Computed values

## Al2Si2AsP (Cm)
r²SCAN results
static dielectric constant: 11

## Li2MgZnH6 (R3)
r²SCAN results
static dielectric constant: 14

## K2Na2HgAs2 (R-3m)
GGA-PBEsol results
remark: doubtful
static dielectric constant: 9

## ScAuO3 (Cmmm)
r²SCAN results
remark: doubtful
static dielectric constant: 16

## LiAgS (Cmme)
GGA-PBEsol results
static dielectric constant: 9

## BaBi2O4 (C2/m)
r²SCAN results
static dielectric constant: 25

## Mg5SeTe4 (I-4m2), -3% (001) biaxial strain, out-of-plane dimension fixed
GGA-PBEsol results
static dielectric constant: 8

## BeZn3Te4 (R3m), sheared by +6.75% between the [1-100] and [0001] axes
r²SCAN results
static dielectric constant: 10

## RbScTe2 (P6_3/mmc), biaxial ε_∥ = -0.8%, (0001) plane
r²SCAN results
static dielectric constant: 14

## delafossite ScCuO2 (R-3m), -2.4% strain along [1-100], no Poisson relaxation
r²SCAN results
static dielectric constant: 12

## hawleyite (CdS), sheared by +6.75% between the [001] and [110] axes
r²SCAN results
static dielectric constant: 9
experiment: unstrained CdS (P63mc): static permittivity = 10

## CsRbInGaO4 (I-4), at 9 GPa
r²SCAN results
static dielectric constant: 9